DFT results

Compound & System & Theory & Remark & Result \\
\hline
Si(110) with 100% of its topmost atoms present as Si–H (one H each) & band of the bend of SiH bonded to three Si (24 modes per cell), computational cell 1.3 nm² in area & DFT (PBEsol) & not checked against measurements; rough, from few k-points & total in-plane IR intensity per cell (both components added) 6500 km/mol \\
α-cristobalite SiO$_2$(101) surface with 4.9 single silanol groups per nm² & band of the umbrella of SiH3 bonded to O (one mode per cell) at the reacting site after the step O-H* + SiH3(NiPr2) → O-SiH3* + HNiPr2, computational cell 1.6 nm² in area & DFT (PBEsol) & not checked against measurements; the product may have lower forms & surface-normal component of the infrared intensity per cell 150 km/mol \\